Simulation summary

tin triphosphide (R-3m), P = 2 GPa by AM05 -> computed band gap 0.0 eV
ordered Mg0.6Zn0.4O (Immm) by PBE+D3(BJ) -> computed band gap 2.8 eV
SrPbHf2O6 (P4/mmm) by HSE06 -> computed band gap 4.5 eV
Mo3Ru3Al5 (Cm), under biaxial strain of -2.4% in the (001) plane by GGA-PBE -> computed band gap 0.0 eV